a-Co<sub>0.61</sub>Fe<sub>0.23</sub>P<sub>0.16</sub> by DFT-r2SCAN (remark: a learned potential made the glass) => density ρ 7.959 g cm⁻³, average coordination number 12.305, average bond length d<sub>avg</sub> 2.517 angstrom, formation energy per atom -0.084 eV atom⁻¹
a-W-Si-P (20 at.% Si and 10 at.% P, balance W) by DFT-r2SCAN (remark: a learned potential made the glass) => density ρ 15.031 g cm⁻³, average coordination number 11.877, average bond length d<sub>avg</sub> 2.780 angstrom, formation energy per atom 0.122 eV atom⁻¹
non-crystalline Ta<sub>0.51</sub>Nb<sub>0.4</sub>Bi<sub>0.09</sub>O<sub>2.41</sub> by r2SCAN+rVV10 (remark: a learned potential made the glass) => density ρ 5.919 g cm⁻³, elastic modulus (E) 63.481 GPa, average number of nearest neighbors per cation 5.483, average bond length d<sub>avg</sub> 1.981 angstrom, formation energy per atom -2.825 eV atom⁻¹
non-crystalline silicon magnesium zirconium yttrium oxynitride (Mg/(Si+Mg+Zr+Y) = 0.28, Zr/(Si+Mg+Zr+Y) = 0.08, Y/(Si+Mg+Zr+Y) = 0.05, N/(N+O) = 0.15) by r2SCAN+rVV10 (remark: a learned potential made the glass) => density ρ 3.124 g cm⁻³, elastic modulus (E) 110.552 GPa, average number of nearest neighbors per cation 4.496, average bond length d<sub>avg</sub> 1.867 angstrom, formation energy per atom -2.777 eV atom⁻¹